DFT results

GaRu4V3 in Pmmm
functional: r2SCAN meta-GGA
formation energy: -0.40 eV/atom